Simulation summary

WO3 (amorphous), reaction W-O + H2O → W-OH + H-O of one molecule with one W-O bond, at one 1.94 Å bond picked as typical, with the attacked W bonded to 6 O, and the leaving O to 2 W at an angle of 121° to the bond | PBE0-D3(BJ) on r2SCAN+rVV10 geometries (remark: barely checked against measurements; a learned potential made the glass; other bonds change too; its cells are open ones, with large voids; probably about 0.2 eV too low, to judge by coupled cluster on molecules; the search is unsure in glasses with a metal; the highest of 2 saddles; includes the molecule's move from another atom, where it may react more easily; a higher saddle may lie on the way) | ΔE‡ relative to the molecule's lowest minimum beside the bond: 1.37 eV
hydroxylated wurtzite ZnO(0001) with 5.6 bridging OH/nm², reaction O-SnI3* + H2O → O-SnI2(OH)* + HI (co-reactant's ligand exchange; following O-H* + SnI4 → O-SnI3* + HI; the grafted Sn is bonded to two O of the surface; one surface proton has also moved), 1.08 nm² cell | RPBE//r2SCAN+rVV10 (remark: r2SCAN+rVV10 missed its lab check on barriers; other bonds change too; the barrier may be largely the molecule's release from another site; the polar slab has an unscreened field; the saddle may be that of another motion) | Ea (relative to the adsorbed state): 2.64 eV | ETS relative to separated reactants: 1.98 eV | reverse barrier from the adsorbed products: 0.73 eV
a-SiO2, surface OH number density = 4.1 per nm², etch step (*O)3SiF + HF(g) → (*O)2SiF2 + *OH (HF breaking the Si-O back bond), at a site where one Si atom starts bonded to F at 1.59, O at 1.60, O at 1.63, O at 1.63 Å, 1.45 nm² cell | ωB97M-V//r2SCAN+rVV10 (remark: r2SCAN+rVV10 missed its lab check on barriers; one patch of a glass that a learned potential made; one site of one small amorphous model; the reference surface relaxed to a lower form; the surface is metastable, as it has a lower form) | activation energy Ea, referenced to the adsorbed state: 1.34 eV
Ge(001)-(2×1):H surface, apart from the reacting sites, reaction SiH2CH3* + H* → SiH2* + CH4(g) (elimination from an adsorbed fragment; the group's CH3 leaves with the other site's H) at neighbouring atoms of two dimers in one row (Ge-SiH2CH3 and Ge-H), 2.56 nm² cell | HSE06-D3(BJ)//r2SCAN+rVV10 (remark: not checked against measurements; a lower path may exist; a spin crossing wasn't calculated; a state with two lone dangling bonds may have a lower, spin-polarized form) | Ea: 2.46 eV
β-Si3N4(0001) with a mixed termination of 6.0 OH nm⁻² and 6.0 NH nm⁻², etch step (*N)2(*NH)Si(OH) + H2O(g) → (*N)(*NH)Si(OH)2 + *NH (H2O breaking the Si-N back bond (to *N), with a neighbouring group of the surface as the proton's relay), 1.50 nm² cell | HSE06-D3(BJ)//r2SCAN+rVV10 with a CCSD(T) cluster correction (remark: r2SCAN+rVV10 missed its lab check on barriers; the saddle may be that of another motion; the surface is metastable, as it has a lower form) | forward barrier from the adsorbed state: 2.10 eV | TS energy relative to isolated reactants: 1.54 eV | reverse barrier: 0.76 eV
fluorinated α-Al2O3 (0001) surface with an F coverage of 15.3 nm⁻², ligand transfer F* + SiH2Cl2 → Cl* + SiH2FCl, which hands Cl to a top Al atom (originally bonded to 3 O and 3 F), 1.37 nm² cell | RPBE//r2SCAN+rVV10 (remark: r2SCAN+rVV10 missed its lab check on barriers; a surface atom is also pulled from its site) | activation energy Ea, referenced to the adsorbed state: 3.39 eV | transition state energy with respect to the separated reactants: 3.55 eV | reverse barrier from the adsorbed products: 1.87 eV | overall activation barrier including product desorption (maximum energy increase from any state to a subsequent one): 3.55 eV
ScF3(100) at its fivefold site, ligand transfer F* + GaCl3 → Cl* + GaFCl2, which hands Cl to a top Sc atom (originally bonded to 5 F), 1.62 nm² cell | ωB97M-V//r2SCAN+rVV10 (remark: r2SCAN+rVV10 missed its lab check on barriers; no saddle was found) | activation energy Ea, referenced to the adsorbed state: 2.56 eV
hydroxylated ZrO2(-111) (monoclinic) with 2.3 terminal OH, 2.3 bridging OH and 2.3 H2O per square nanometre, reaction O-H* + Ti(NMe2)4 → O-Ti(NMe2)3* + HNMe2 (first ligand exchange), 1.33 nm² cell | RPBE//r2SCAN+rVV10 (remark: r2SCAN+rVV10 missed its lab check on barriers; a barrierless path may exist; a lower path may exist) | Ea (relative to the adsorbed state): -0.09 eV | ETS relative to separated reactants: 0.58 eV | reverse barrier from the adsorbed products: -0.27 eV | effective energy barrier including the desorption step (largest climb from any state to any later state): 0.85 eV
otherwise clean Si0.5Ge0.5 (001) surface with its 2×1 reconstruction, reaction Cl* + H* → HCl(g) (recombinative desorption) at the two atoms of one dimer (Si-Cl and Si-H), 2.46 nm² cell | HSE06-D3(BJ)//r2SCAN+rVV10 (remark: r2SCAN+rVV10 missed its lab check on barriers; a lower path may exist; one random arrangement of the alloy; the saddle may be that of another motion) | Ea: 2.76 eV | reverse barrier from the adsorbed products: 0.06 eV | effective energy barrier including the desorption step (largest climb from any state to any later state): 2.77 eV
Br/Si(100)-(2×1) with Br-Si-Si-Br dimers, etch step (*Si)2(*SiBr)SiBr + HF(g) → (*Si)2SiBrF + *SiHBr (HF breaking the Si-Si dimer bond), 1.18 nm² cell | rev-vdW-DF2//r2SCAN+rVV10 (remark: r2SCAN+rVV10 missed its lab check on barriers) | forward barrier from the adsorbed state: 1.83 eV | TS energy relative to isolated reactants: 1.65 eV | reverse barrier: 1.81 eV | effective activation energy Ea,eff (greatest rise from any state to any later state): 1.83 eV
clean InAs(110), etch step (*As)(*Br)InBr2 → the surface without it + InBr3(g) (InBr3 leaving; once the site has reacted with 3 Br2), 1.57 nm² cell | ωB97M-V//r2SCAN+rVV10 (remark: not checked against measurements; a lower path may exist; no saddle was found) | Ea: 1.42 eV
clean InN(0001)-2×2 with In adatoms, reaction Al(CH3)3(g) → Al(CH3)2* + CH3* (dissociative adsorption; Al(CH3)2 goes to the In rest atom and CH3 to the In adatom) at an adatom and the nearest rest atom (bare In and bare In), 1.30 nm² cell | r2SCAN+rVV10 (remark: this method missed its lab check on barriers) | Ea (relative to the adsorbed state): 0.28 eV | ETS relative to separated reactants: -1.01 eV | ΔE‡_rev (referenced to an intermediate): 0.12 eV | ΔE‡_overall, largest rise from any state to a subsequent one: 0.28 eV
bare AlN(10-10), reaction C3H8(g) → CH(CH3)2* + H* (dissociative adsorption; CH(CH3)2 goes to the Al atom and H to the N atom) at two top atoms that face each other across a trough (bare Al and bare N), 1.23 nm² cell | RPBE//r2SCAN+rVV10 (remark: r2SCAN+rVV10 missed its lab check on barriers) | forward barrier from the adsorbed state: 0.73 eV | TS energy relative to isolated reactants: 0.87 eV | reverse barrier: 1.09 eV | effective activation barrier E_eff (maximum height of any state above any preceding state): 0.87 eV
SiC (4H polytype, (000-1) surface, each top C singly H-terminated), etch step (*Si)3CH + HCl(g) → (*Si)3CCl + H2(g) (HCl replacing H), 0.98 nm² cell | rev-vdW-DF2//r2SCAN+rVV10 (remark: r2SCAN+rVV10 missed its lab check on barriers; on the hexagonally stacked one of this polytype's two terraces) | forward barrier from the adsorbed state: 3.21 eV | TS energy relative to isolated reactants: 3.05 eV | reverse barrier from the adsorbed products: 2.55 eV | overall Ea (max. rise from any state to a later one, incl. desorption): 3.21 eV
bare GaAs(110), etch step (*As)2(*AsH)GaCl → the surface without it + GaCl(g) (GaCl leaving; once the site has reacted with 1 HCl), 1.35 nm² cell | rev-vdW-DF2//r2SCAN+rVV10 (remark: not checked against measurements; a spin crossing wasn't calculated; a structure isn't fully relaxed; it's only for a move to another site; the saddle may be that of another motion) | Ea: 2.27 eV | reverse barrier from the adsorbed products: 1.01 eV
bare amorphous HfO2, ligand transfer O* + Htfac → O-H* + tfac* (tfac = trifluoroacetylacetonate), which hands tfac to a top Hf atom (originally bonded to 5 O), 1.19 nm² cell | r2SCAN+rVV10 (remark: not checked against measurements; a higher saddle may lie on the way; no saddle was found; one patch of a glass that a learned potential made; the barrier from the intact adsorbed state is unknown) | activation barrier from the start of the path: 0.00 eV
Si4O5N2 (amorphous), reaction Si-O + HCl → Si-Cl + H-O of one molecule with one Si-O bond, at the bond with the lowest transition state found | r2SCAN on r2SCAN+rVV10 geometries (remark: barely checked against measurements; a learned potential made the glass; probably about 0.2 eV too low, to judge by coupled cluster on molecules) | ΔE‡ relative to the molecule's lowest minimum beside the bond: 0.53 eV
a-Si2N2O slab carrying 1.7 NH2, 3.4 OH and 3.4 NH per nm² of surface, etch step (*NH)2(*O)Si(OH) + H2O(g) + H2O(g) → (*NH)(*O)Si(OH)2 + *NH2 + H2O(g) (H2O breaking the Si-N back bond, with a second H2O as the proton's relay), at the Si that starts bonded to O at 1.62, O at 1.66, N at 1.70 and N at 1.73 Å, whose 1.73 Å bond breaks, 1.18 nm² cell | r2SCAN+rVV10 (remark: this method missed its lab check on barriers; its edge-sharing tetrahedra may be unusually reactive; one patch of a glass that a learned potential made; one site of one small amorphous model; the surface is metastable, as it has a lower form) | forward barrier from the adsorbed state: 1.37 eV | TS energy relative to isolated reactants: -0.12 eV | reverse barrier from the adsorbed products: 1.50 eV
La2Si2O7 (amorphous), reaction Si-O + NH3 → Si-NH2 + H-O of one molecule with one Si-O bond, at one 1.71 Å bond picked as typical, with the attacked Si bonded to 4 O, and the leaving O to 2 Si and 1 La at angles of 88° and 127° to the bond | rev-vdW-DF2 on r2SCAN+rVV10 geometries (remark: barely checked against measurements; a learned potential made the glass; other bonds change too; probably about 0.2 eV too low, to judge by coupled cluster on molecules; the search is unsure in glasses with a metal; the highest of 2 saddles; includes the molecule's move from another atom, where it may react more easily; a higher saddle may lie on the way) | ΔE‡ relative to the molecule's lowest minimum beside the bond: 1.40 eV
GeSe (amorphous), reaction Ge-Se + H2O → Ge-OH + H-Se of one molecule with one Ge-Se bond, at the bond with the lowest transition state found | PBE0-D3(BJ) on r2SCAN+rVV10 geometries (remark: barely checked against measurements; a learned potential made the glass; probably about 0.2 eV too low, to judge by coupled cluster on molecules) | ΔE‡ relative to the molecule's lowest minimum beside the bond: 0.84 eV
clean MgO(100) surface, etch step COF2(g) → COF (on 1 Mg and 1 O) + F (on 2 Mg), with the surface's Mg-O parted (COF2 breaking its C-F bond), 1.41 nm² cell | HSE06-D3(BJ)//r2SCAN+rVV10 (remark: not checked against measurements; a lower path may exist; the path starts from an adduct; the saddle covers only a later part of the step; the saddle may be that of another motion) | ΔE‡ relative to the initial state of the path: 0.73 eV | TS energy relative to isolated reactants: -0.72 eV
clean TiN(100), reaction H2S → SH* + H* (dissociative adsorption), 1.16 nm² cell | r2SCAN+rVV10 (remark: this method missed its lab check on barriers; its electronic state is in doubt) | Ea (relative to the adsorbed state): 0.16 eV | ETS relative to separated reactants: -0.42 eV | reverse barrier: 0.40 eV
SnF4(001), ligand transfer F* + TiCl4 → Cl* + TiFCl3, which hands Cl to a top Sn atom (originally bonded to 6 F; already with 1 Cl in place of as many F), 1.65 nm² cell | RPBE//r2SCAN+rVV10 (remark: r2SCAN+rVV10 missed its lab check on barriers; a lower path may exist; the saddle may be that of another motion) | activation energy Ea, referenced to the adsorbed state: 0.38 eV | transition state energy with respect to the separated reactants: 0.96 eV | reverse barrier from the adsorbed products: 0.19 eV
InF3(01-12), ligand transfer F* + AlCl3 → Cl* + AlFCl2, which hands Cl to a top In atom (originally bonded to 6 F), 1.17 nm² cell | RPBE//r2SCAN+rVV10 (remark: r2SCAN+rVV10 missed its lab check on barriers; a higher saddle may lie on the way; a lower path may exist) | activation energy Ea, referenced to the adsorbed state: 0.63 eV | transition state energy with respect to the separated reactants: -0.48 eV | reverse barrier from the adsorbed products: 0.18 eV